* rhombohedral SrAl<sub>2</sub>O(BO<sub>3</sub>)<sub>2</sub> in R-3c: GW (G₀W₀@r2SCAN) calculated E<sub>gap</sub> 8.16 eV
* Na6CdO4 in P42/nmc: DFT-r2SCAN ab-plane hole mass 8.7 m0, c-axis hole effective mass 16 m0